Calculated properties

With WC, we obtain for orthorhombic Ta1 Zn1 Zr1 (Cmme, No. 67) (on the lattice of MgZrTa) an electronic density of states near the Fermi level (within about 0.2 eV) of 1.091 states/eV per atom.
Calculations on VRuPtAu (Pmmm) (-3% biaxial strain in the (100) plane) with r²SCAN (remark: doubtful) yield an electronic density of states near the Fermi level (within about 0.2 eV) of 0.765 states/eV per atom, an average Fermi velocity of 3.297 10⁵ m/s, a near-EF spin polarization of 75.94 %, a highest spin magnetic moment among all atomic sites of 1.718 μB, a strain energy of 27.62 meV/atom and an average in-plane stress (tensile positive) of -10.74 GPa.
Calculations on HfNi2Ga (Fm-3m) (on the lattice of TiNi2Ga) with HSEsol (remark: doubtful: the cells may be in different spin or electronic states, so their differences needn't come from the stated change) yield an electronic density of states near the Fermi level (within about 0.2 eV) of 0.439 states/eV per atom.
Calculations on tetragonal Ga1 Mg6 Sn1 (P4/mmm, No. 123) with r²SCAN yield an electronic density of states near the Fermi level (within about 0.2 eV) of 0.400 states/eV per atom.
With HSE06, we obtain for tetragonal Au1 Pd1 Sn4 (P4/mmm, No. 123) an electronic density of states near the Fermi level (within about 0.2 eV) of 0.359 states/eV per atom.
With r2SCAN+D3(BJ), we obtain for orthorhombic Cr1 Ir1 Te1 (Cmcm, No. 63) an electronic density of states near the Fermi level (within about 0.2 eV) of 0.351 states/eV per atom.
Calculations on hexagonal Al1 N2 Si1 Zr4 (P-6m2, No. 187) with LDA yield an electronic density of states near the Fermi level (within about 0.2 eV) of 0.401 states/eV per atom.
With optB88-vdW, we obtain for tetragonal As1 Ba1 Ga1 Rh2 (I4mm, No. 107) (+0.5% biaxial strain in the (100) plane) an electronic density of states near the Fermi level (within about 0.2 eV) of 0.319 states/eV per atom, a strain energy of 0.355 meV/atom and an average in-plane stress (tensile positive) of 0.522 GPa.
With r2SCAN+SOC, we obtain for PdPt2Sb2 (R-3m) (+2% uniaxial strain along [1-100], other dimensions held) an electronic density of states near the Fermi level (within about 0.2 eV) of 0.372 states/eV per atom.
With BLYP, we obtain for rhombohedral ordered InP0.2Sb0.8 (R3m, No. 160) an electronic density of states near the Fermi level (within about 0.2 eV) of 0.071 states/eV per atom.
With HSE06, we obtain for In7Sn3 (C2/m) an electronic density of states near the Fermi level (within about 0.2 eV) of 0.437 states/eV per atom.
With r²SCAN, we obtain for hexagonal Co1 Ir1 V1 (P63/mmc, No. 194) (-1.5% biaxial strain in the (0001) plane) an electronic density of states near the Fermi level (within about 0.2 eV) of 0.679 states/eV per atom, a strain energy of 11.86 meV/atom and an average in-plane stress (tensile positive) of -10.44 GPa.